At the r²SCAN+rVV10 level, C₄H₈Cl₂GeO₂ in C2/c shows an energy of formation of -0.5 eV/atom.

According to r²SCAN, Y₆CrGe₂S₁₄ in P1 has a net moment of 0.0 μB/atom.

According to r²SCAN+rVV10, Cs₆SI₄ in R3̄c has an energy above hull of 40 meV/atom, a cohesive energy of 2.85 eV/atom, a density of 3.91 g/cm³ and a formation energy with spin-orbit coupling of -1.610 eV/atom.

According to r²SCAN, AgPtTeO₆ in C2/c has a sizes of spin moments (with spin-orbit coupling, Ag) of 0.37 μB.

At the r²SCAN level, Y₄Rh₄Ga in C2/m shows a states at the Fermi level of 0.52 per eV per atom.

At the r²SCAN+rVV10 level, Rb₃U₂PuTe₆ in C2/m shows a calculated least direct gap of 0.29 eV.

According to r²SCAN, HfTi₂IrAu₂Al₃ in Amm2 has a quadrupole coupling size (Ti) of 9.50 MHz and a highest NQR line (Ti) of 1.96 MHz.

According to r²SCAN+U+rVV10, CdFe₂I₂Br₆ in P3̄ has an energy above hull of 150 meV/atom, a density of 4.10 g/cm³ and a formation energy with spin-orbit coupling of -0.589 eV/atom.